DFT results

r²SCAN gives tetragonal Tm4HfN5 (I4/m) a bulk modulus K of 207 GPa. r²SCAN gives Pu2O2Te (I4/mmm) a largest site-resolved magnetic moment of 4.35 Bohr magnetons, a μ0M of 1.15 T, a magnitude of the spin polarization at the Fermi level of 100 % and a magnetic energy difference ΔE = E_other − EFM (lowest-energy other order) of 20 meV per magnetic atom. r2SCAN+rVV10 predicts that ZrBi (Fm-3m) has a mean E_vac for a set of vacancies of -1.16 eV. RPBE gives Pd20Sb7 (R-3) (remark: −0.19 eV on another face) a hydrogen adsorption energy calculated with the RPBE functional of -0.39 eV.